{"formula": "germanium disulfide", "sg": "I4̄2d, no. 122", "xc": "PBEsol", "E_form [eV per atom]": -0.34, "measured": "GeS2 (phase not stated): formation enthalpy = -125.4 kJ/mol (298 K)"}
{"formula": "AlGa₃S₄", "sg": "C2, no. 5", "xc": "r2SCAN", "directional harmonic mean hole mass ⟨1/m_h*⟩⁻¹ [mₑ]": 0.669}
{"formula": "CdZn3Se3Te", "sg": "Pmm2", "case": "+2.4% uniaxial strain along [010]", "xc": "HISS+SOC", "calculated energy band gap [eV]": 1.95}
{"formula": "InAl4P3N2", "sg": "R3m", "xc": "PBEsol", "bulk modulus B_0 [GPa]": 98}
{"formula": "Sr2CaTe3", "sg": "P-3m1", "xc": "OFR2", "directional harmonic mean hole mass ⟨1/m_h*⟩⁻¹ [mₑ]": 0.365}
{"formula": "Zn₂GeSiN₄", "sg": "I4̄2m, no. 121", "xc": "HSE06", "electron effective mass m* [mₑ]": 0.28}
{"formula": "Al3BSb3As", "sg": "Amm2", "xc": "r2SCAN", "avg. NN distance (As) [angstrom]": 2.433}
{"formula": "Fr₆H₂BrCl₃", "sg": "Cm, no. 8", "case": "-3% biaxial strain parallel to (100)", "xc": "PBEsol", "V/N [Å³/atom]": 39.6}